Crystal	System	Method	Remark	Result
gas-phase dissociative electron attachment e⁻ + CF3CH=CHCF3 → CF3CHCH⁻ + CF3	parent molecule: (E)-1,1,1,4,4,4-hexafluoro-2-butene	r2SCAN-D4//ωB97X-D3(BJ)	not checked against measurements	Eth (thermochemical, 0 K) 2.88 eV
Ni(PF3)4 adsorbed on the Al/Ni termination of NiAl(110)	-	rev-vdW-DF2	this method missed its lab check	surface binding energy of the adsorbate, Eb (negative if bound) -0.45 eV; energy of formation from Ni(s), HF(g), PH3(g) and H2(g) -7.96 eV
polar orthorhombic Pca2_1 phase of ZrO2 with 12.5% of its cations replaced by Y plane by plane in adjacent planes normal to its a axis and 3.12% of its O sites vacant for charge compensation	stress-free, Zr28Y4O62 cell	r2SCAN+rVV10	the polar phase is strongly distorted	unit-cell edge length a 5.258 angstrom; lattice constant b 5.114 angstrom; c-axis lattice parameter 5.119 angstrom
splitting of surface-bound HCN into surface-bound CH and one nitrogen adatom on the (001) face of beta-Mo2N terminated by molybdenum and nitrogen	-	rev-vdW-DF2	not checked against measurements	reaction energy with each species adsorbed separately -0.95 eV
hydroxylated monoclinic ZrO2(-111), with 2.3 terminal OH, 2.3 bridging OH and 2.3 H2O per nm²	reaction O-H* + HfCl4 → O-HfCl3* + HCl (first ligand exchange), 1.33 nm² cell	r2SCAN+rVV10	this method missed its lab check on barriers; a higher saddle may lie on the way; a lower path may exist	TS energy relative to isolated reactants -1.34 eV; reverse barrier from the adsorbed products 0.98 eV
amorphous 1:3:2 indium-gallium-zinc oxide	O atom (bonded to 1 In, 1 Ga and 1 Zn; 3.12 Å from the defect) at an O vacancy holding one H (charge +1; as H on metal; the missing O was bonded to 1 In, 1 Ga and 2 Zn; nearest metals Ga at 1.7 Å, Zn at 2.1 Å, Zn at 2.3 Å, In at 2.8 Å and Ga at 3.5 Å)	r2SCAN meta-GGA	such values missed their lab check; a learned potential made the glass	¹⁷O quadrupole coupling constant (C_Q) 5.43 MHz; asymmetry parameter of the nuclear quadrupole interaction 0.21
pair of neutral Mo and Pb atoms in vacuum	lowest electronic state found, spin-unrestricted	scalar-relativistic r2SCAN	-	total spin squared ⟨S²⟩ at an interatomic distance of 2.6 Å 6.73
C2H5* → C2H4* + H* on Al/Ir-terminated IrAl(110)	-	r2SCAN+rVV10//rev-vdW-DF2	the same calculation in rev-vdW-DF2 missed its lab check	ETS − EIS, with the adsorbed reactant as initial state 0.49 eV
MoOCl* dissociation to MoCl* + O* on O/Mo(110) with an initial coverage of 10.7 O atoms/nm²	1.12 nm² cell	optB88-vdW//rev-vdW-DF2	the same calculation in rev-vdW-DF2 missed its lab check on clean surfaces' barriers; the layer rearranges into a higher form than its reference, and a lower one may exist; the layer has a lower arrangement that the search missed; the barrier may be too high, as the path starts above the reactants' lowest state; the saddle has no imaginary mode on a rigid slab	ETS − EIS, with the adsorbed reactant as initial state 1.11 eV
hydroxylated m-HfO2(001) with 7.6 bridging OH groups per nm²	reaction O-H* + (O)2HfCl2* → (O)3HfCl* + HCl (later ligand exchange; following O-H* + HfCl4 → O-HfCl3* + HCl and then O-H* + O-HfCl3* → (O)2HfCl2* + HCl; the grafted Hf is bonded to three O of the surface; one surface proton has also moved), 1.06 nm² cell	r2SCAN+rVV10	may be largely strain	zero-point energy correction to the reaction energy to the separated products -0.14 eV
the gas-phase dissociative electron attachment e⁻ + GeH2(tBu) → GeH(tBu) + H⁻	-	r2SCAN-D4//ωB97X-D3(BJ)	not checked against measurements	Eth (thermochemical, 0 K) 1.90 eV
surface decomposition of AlHF2* to AlF2* + H* on the Al termination of Al3Ta(110)	-	r2SCAN+rVV10//rev-vdW-DF2	the same calculation in rev-vdW-DF2 missed its lab check; the top lies below the separated reactants or products	ETS − EIS, with the adsorbed reactant as initial state 0.64 eV; TS energy vs. gas-phase reactant -1.76 eV